Simulation summary

aluminium oxide (Al2O3) (R-3, #148)
functional: RPBE
remark: doubtful: it includes the strain energy of another functional's geometry
energy relative to the Cmc21 structure: 72.34 meV/atom

alpha-SnO (P4/nmm)
functional: DFT (LDA)
remark: doubtful
energy relative to the Cmc21 structure: -109.9 meV/atom

NiNa2O2 (Immm, #71)
functional: MACE-MPA-0 (machine-learned potential)
energy relative to the Cmc21 structure: 1.73 meV/atom

PdBi (P63/mmc, #194)
functional: DFT (r2SCAN)
remark: doubtful
energy relative to the Cmc21 structure: -46.84 meV/atom